Calculated properties

transition-state theory on HSE06-D3(BJ)//r2SCAN+rVV10 predicts that SiCl4 adsorbed on a-Al2O3 with a surface OH coverage of 7.2 per nm² (simulation cell cross-section 1.11 nm²) (remark: not checked against measurements; includes a surface proton's move; one patch of a glass that a learned potential made; the slab has a lower form) has a Arrhenius activation energy of molecular desorption (250 °C) of 0.91 eV, a log10 of the rate constant of molecular desorption in s⁻¹ (150 °C) of 6.1, a log10 of the rate constant of molecular desorption in s⁻¹ (250 °C) of 8.2, a log10 of the rate constant of molecular desorption in s⁻¹ (350 °C) of 9.6 and a log10 of the rate constant of molecular desorption in s⁻¹ (450 °C) of 10.5. r2SCAN + dilute-defect thermodynamics gives a Ta_i center in Ta2Si (I4/mcm) (forcing a single Si atom off its regular site) (remark: not checked against measurements) an effective formation energy at low temperature (stoichiometric crystal) of 7.75 eV. PBEsol predicts that Mn_6 cluster adsorbed on W(110) (unreacted on the surface) (remark: the same calculation in r2SCAN+rVV10 missed its lab check) has an energy of the heaped or upright form less the flat-lying form of 1.18 eV. r²SCAN gives the N_i-N_C associate in 4H-SiC (4H polytype, charge 0, on the C site with 4 Si at 1.88 to 1.90 Å, atom: N with 1 N at 1.41 Å and 2 Si at 1.71 Å, part of the defect) a Bader charge of N (ground state) of -1.56 e. PBEsol gives the band of the wag of NH2 bonded to N and Ru (one mode per cell) at the reacting site after the step N2H4 → NHNH2* + H* (N2H4 dissociates at a bond to H) on bare Ru(0001) (1.0 nm² cell) (remark: not checked against measurements; the product may have lower forms) an infrared intensity (per cell, field normal to the surface) of 23 km/mol. r2SCAN on HSE06 geometries gives an Al_Hf center in ferroelectric orthorhombic HfO2 (charge +1, spin 1, about C1 symmetry, nucleus: O with 1 Al at 1.94 Å and 3 Hf at 2.14 to 2.39 Å, 2.68 Å from the atom with the most spin) (remark: a lower, rearranged state exists; the electron may be partly the host's own; in a test radical the isotropic part was over 25% off the all-electron value) an isotropic ¹⁷O hyperfine coupling a of -3.30 MHz and an axial ¹⁷O hyperfine coupling b (A∥ = a + 2b) of -4.34 MHz. ωB97X-D3(BJ) gives gaseous CoCl2(tmeda)⁺ (quintet, cation of: dichloro(tetramethylethylenediamine)cobalt) a zero-point energy of 6.336 eV. RPBE on rescaled r2SCAN geometries gives an unsupported (111) film with a thickness of 1.11 nm, made of Ir (Fm-3m) (5-atomic-layer slab, ordered O adsorption on the top side at a coverage of 7.8 × 10¹⁴ atoms/cm², conduction along [1-21] at 300 K) (remark: not checked against measurements) a ballistic conductance per width of 21.6 G₀/nm, a ballistic conductance per cross-sectional area of 1.49 ×10¹⁵ S/m², a ratio to the bulk's ballistic conductance per area of 0.756, a ratio to the bulk's conductivity (at the same constant relaxation time) of 0.536 and a ratio to the clean film's ballistic conductance (along the same crystal direction) of 0.864.